Simulation summary

Calculations on the dissociation of adsorbed Al(CH3)3Cl into adsorbed Al(CH3)3 and Cl on Mo(111) with harmonic transition-state theory on rev-vdW-DF2 (remark: this method missed its lab check on barriers; no saddle, as the path falls straight to the products) yield a decadic logarithm of the forward rate coefficient in s⁻¹ at 200 °C of 11.1, a decadic logarithm of the forward rate coefficient in s⁻¹ at 300 °C of 11.2, a decadic logarithm of the forward rate coefficient in s⁻¹ at 400 °C of 11.4 and a log10 of the reverse rate constant in s⁻¹ at 300 °C, per site at unit coverages of -2.4.
With DFT (PBEsol), we obtain for ZrOsSi (#62) (r²SCAN geometry, b < a < c setting) (remark: it has a gap, or nearly one, in some functional, so may be no metal) a ballistic conductance per unit area across the (001) plane of 0.0943 ×10¹⁵ S/m², a ballistic conductance per unit area across the (100) plane of 0.0985 ×10¹⁵ S/m², a ballistic conductance per unit area across the (010) plane of 0.104 ×10¹⁵ S/m², a ballistic conductance per unit area across the (110) plane of 0.103 ×10¹⁵ S/m², a ballistic conductance per unit area across the (101) plane of 0.102 ×10¹⁵ S/m² and a ballistic conductance per unit area across the (011) plane of 0.106 ×10¹⁵ S/m².
Calculations on a N-on-O substitution next to a W-on-In substitution (N_O–W_In) in InGaZnO4 (#10) (row-ordered Ga/Zn, charge state +2, at the In site coordinated by 6 O (2.17–2.23 Å) and the O site coordinated by 1 Ga (1.94 Å) and 3 In (2.21–2.23 Å)) with r2SCAN meta-GGA yield a Bader effective charge of an individual O atom at a distance of 3.3 Å from the defect center of -1.27 e, an O Bader charge (mean of 2 atoms, 3.4 Å from defect centre) of -1.27 e, an In Bader charge (mean of 2 atoms, 3.5 Å from defect centre) of 1.95 e and an O Bader charge (mean of 2 atoms, 3.6 Å from defect centre) of -1.30 e.
With LAK + defect scattering theory, we obtain for a Cl-on-Si substitution (Cl_Si) in Hf2Si (#140) (remark: not checked against measurements) a Δρ0,avg/c in the dilute limit of 18.5 μΩ cm per at.%.
With rev-vdW-DF2//r²SCAN+rVV10, we obtain for the reaction Ga* + 3 F* + 2 CH4(g) → Ga vacancy + GaF(CH3)2(g) + 2 HF(g) at a top Ga atom (originally bonded to 5 F) on a-GaF3 (in-plane supercell area: 1.39 nm2) (remark: r2SCAN+rVV10 missed its lab check on which materials etch; one site of one small amorphous model) an energy of the overall reaction per atom removed of 3.93 eV.
With optB88-vdW//r²SCAN+rVV10, we obtain for the reaction [C2H5O]* + HfCp(NMe2)3 → NMe2* + [C2H5O]Hf(C5H5)(NMe2)2 (HfCp(NMe2)3 = (cyclopentadienyl)tris(dimethylamido)hafnium) at a full inhibitor layer of ethanol (bound by EtOH → C2H5O* + ½ H2; 4.7 per nm²) on bare copper(111) (1.48 nm² periodic slab model) (remark: not checked against measurements; the separated products may be too high) a ΔE_rxn (separated reactants → separated products) of 0.59 eV.
With LAK on r²SCAN geometries, we obtain for an O atom (neighbours Ga at 1.86 Å (which has 4 O), Zn at 1.96 Å (3 O), Zn at 2.08 Å (4 O), In at 2.16 Å (5 O); 2.44 Å from the defect) at an O vacancy holding two H (charge 0; as two H on metals; the missing O was bonded to 2 In and 2 Zn; nearest metals Zn at 1.9 Å, In at 2.2 Å, Zn at 2.5 Å, In at 2.5 Å and Zn at 3.0 Å) in amorphous oxide with a metal composition of In:Ga:Zn = 3:1:1 (remark: such values missed their lab check; a learned potential made the glass) a ¹⁷O QCC (C_Q) of 2.62 MHz and an EFG asymmetry parameter η of 0.18.
With r²SCAN+rVV10, we obtain for one N2 molecule in amorphous SiCN:H with a hydrogen content of 21 at.% (simulation cell Si46N32C26H28) (remark: not checked against measurements; the glass is a bond-switching model; for the intact gas, which may also react with the glass; may be too low, as a cell with no path isn't counted; in some cells the gas only turns or shifts at the saddle, or the gas is partly an ion, which semilocal DFT favours, or counted from a lower form of the glass, or the top is approximate, as no saddle converged) a median Ea for diffusion (highest transition state on the easiest route through the glass vs. the most stable site, n = 4 cells) of 2.08 eV and an activation energy for diffusion with ZPE correction (peak of the most favourable route through the glass, measured from the lowest-energy site, median across 4 cells) of 2.11 eV.
Calculations on an adsorbed (CH3)3CN layer on Mo–N-terminated β-phase Mo2N(001) (periodic surface cell of 1.08 square nanometres) with r²SCAN+rVV10//rev-vdW-DF2 (remark: not checked against measurements; a forced packing, past saturation) yield an average formation energy per adsorbate at a coverage of 4.6 nm⁻², relative to gas-phase CH4, NH3 and H2 of 2.73 eV and an average formation energy per adsorbate at a coverage of 5.6 nm⁻², relative to gas-phase CH4, NH3 and H2 of 3.57 eV.
Calculations on the reaction O-H* + HfCp2Me2 → O-Hf(C5H5)2Me* + CH4 (HfCp2Me2 = bis(cyclopentadienyl)dimethylhafnium) on O-covered TiN(111) (1 ML O in the sites the next N layer would occupy), 1/3 of the O carrying H (0.93 nm² periodic slab model) with RPBE//r²SCAN+rVV10 (remark: not checked against measurements) yield a ΔE_rxn (separated reactants → separated products) of -0.31 eV.
With scalar-relativistic CCSD(T), we obtain for an isolated pair of neutral Rh and Ir atoms (lowest electronic state found, spin-unrestricted) (remark: unlike r2SCAN's) a 2M_S at R = 1.2 Å of 0.00 and a 2M_S at R = 2 Å of 2.
With BEEF-vdW on rescaled rev-vdW-DF2 geometries, we obtain for Ti in place of one Al atom 5.3 Å below the Al-terminated Al3Ta(110) surface (remark: the same calculation in rev-vdW-DF2 missed its lab check on pure metals) a substitutional energy of Ti at the Al site (μ_Ti and μ_Al from the pure solids) of 0.62 eV.
With G₀W₀@r²SCAN + r²SCAN+rVV10 relaxation energies, we obtain for a B-on-Te substitution (B_Te) in α-MoTe2 (remark: not converged with the cell's size; not checked against measurements) a (0/-) defect level above the top of the valence band of 0.32 eV.
Calculations on Si-doped InGaZnO4 (R3m, 11.1% of In sites substituted, 1.4×10²¹ cm⁻³) (non-SOC calculation, crystal with distinct Ga and Zn layers, ordered array of charge-neutral dopants, undoped lattice constants from r2SCAN) with TASK on r²SCAN geometries (remark: the same calculation in HSE06 missed its lab check) yield a Fermi energy EF above the valence-band maximum (VBM) of 3.741 eV, an increase in the optical gap ΔEg,opt of 1.085 eV, an electron optical effective mass of 0.484 m₀ and a ħω_p of 1.97 eV.
Calculations on a self-supporting film (orientation (110), thickness 0.68 nm) of Ir (#225) (5-atomic-layer slab, ordered O adsorption on the top side at a coverage of 9.5 × 10¹⁴ atoms/cm²) with r2SCAN meta-GGA yield an O height above the topmost atom of the film of 1.38 angstrom and a shortest O–Ir adsorbate–substrate distance of 1.94 angstrom.
With transition-state theory on r²SCAN-D4//PBE0-D3(BJ), we obtain for the gas-phase reaction Mn(EtCp)2 + HF → Mn(EtCp)F + EtCpH (remark: not checked against measurements; a ground state's spin is unsure; the products need a change of spin; the barrier from the reactants' complex may be much higher) a log10(k′/s⁻¹), with k′ the pseudo-first-order rate constant at 100 Pa co-reactant and 200 °C of -7.3, a log10(k′/s⁻¹), with k′ the pseudo-first-order rate constant at 100 Pa co-reactant and 300 °C of -5.5 and a log10(k′/s⁻¹), with k′ the pseudo-first-order rate constant at 100 Pa co-reactant and 400 °C of -4.1.